Simulation summary

Within DFT-r2SCAN, 1/2[1-10](111) slip in AlP (space group F-43m) (shuffle set) is found to have a Burgers vector magnitude of the slip of 3.874 angstrom.
Within r2SCAN+rVV10//rev-vdW-DF2, Mo(NO) on the (321) surface of molybdenum (remark: the same calculation in rev-vdW-DF2 missed its lab check; a ligand is bound by another atom than usual; some starts fell apart, so it may be short-lived) is found to have a formation energy referenced to solid Mo and gas-phase NH3, H2O and H2 of 1.06 eV.
a substitutional W impurity at a lattice site 2.2 Å beneath the (111) surface of Rh was studied in RPBE on rescaled rev-vdW-DF2 geometries (remark: the same calculation in rev-vdW-DF2 missed its lab check on pure metals), where its formation energy of substitutional W on the Rh site (referenced to the elemental solids) equals -1.56 eV and its E_seg (vs. equivalent site 4.3 Å deep, negative when this site is preferred) equals -0.49 eV.
Within r2SCAN+rVV10, H2S adsorbed on hydroxylated wurtzite ZnO(0001), with 5.6 bridging OH per nm² (coverage 0.92 per nm², intact) (remark: the slab has an unscreened polarization field; at best metastable, as a reacted form is lower in r2SCAN+rVV10; a bond of the surface opens) is found to have an adsorption-induced deformation energy of the surface of 0.58 eV, a deformation energy of the adsorbate of 0.01 eV, an adsorbate-slab interaction energy, excluding deformation energies of -1.08 eV, a non-local van der Waals contribution to the adsorption energy of -0.17 eV, a change in zero-point energy upon adsorption of 0.08 eV and a maximum adsorbate vibrational wavenumber (harmonic approximation) of 2647 1/cm.
Within ωB97M-V//ωB97X-D3(BJ), the gas-phase dissociation InEt(hmds)⁻ → In(hmds) + C2H5⁻ (hmds: bis(trimethylsilyl)amido) (remark: not checked against measurements) is found to have a D(0 K) of 2.70 eV.
Si in place of Hf at the 180° domain wall on (110) in polar orthorhombic (Pca21) Hf0.5Zr0.5O2 (with the tetragonal pattern reversed and the polar layers in register, cations ordered in planes that alternate along c, charge 0, defect at (0.5, 0.5, 0) of the non-polar parent's cell, one defect per 74 Å² of wall, wall moving with oxygen crossing the cation plane) was studied in HSE06 on r2SCAN+rVV10 geometries (remark: not checked against measurements; depends on the cell's width; a well on the path isn't counted), where its E_a for the wall step through the defect, easier direction equals 0.458 eV, its energy barrier for the DW to step through the point defect, hard direction of motion equals 0.768 eV, its maximum cumulative energy rise as the domain wall passes the defect, easier direction equals 0.740 eV and its overall energy barrier for the domain wall to pass the defect, harder direction equals 1.145 eV.
Within DFT-r2SCAN, the 10 non-hydroxyl O atoms (those within 4 Å of the defect) at interstitial H (charge -1; as a hydroxyl; nearest metals Ga at 2.5 Å, Ga at 2.5 Å, Zn at 2.6 Å, Zn at 3.0 Å and In at 3.3 Å) in amorphous InGaZnO4 (remark: not checked against measurements; a learned potential made the glass; it may ionize in a larger cell; metals trap two of the electrons, and in HSE06 such forms are almost never as stable as charge +1; includes a lasting rearrangement of the glass; without the cell's charged background, about 0.2 eV higher per unit of positive charge) is found to have an initial-state ⟨E_B(defect) − E_B(no defect)⟩ for the O 1s level of the same atoms of -0.30 eV.
gaseous MoCl3Br2 (name: dibromotrichloromolybdenum) was studied in ωB97M-V without VV10//ωB97X-D3(BJ), where its net dipole moment equals 1.15 D.